Formula; Case; Method; Remark; Surface energy σ (mean of both faces) [J/m²]; ΔE vs. bulk monoclinic (P21/c) [meV per cation]; Bulk energy of the parent phase with respect to monoclinic P21/c bulk [meV per cation]
Pbcn HfO₂ (100) slab in vacuum (5 cation layers); pristine surface, indexed using lattice parameters 4.9, 5.7 and 5.2 Å; one-shot HSE06 on r2SCAN+rVV10 orbitals and geometries; not checked against measurements; 1.95; 788.1; 65.4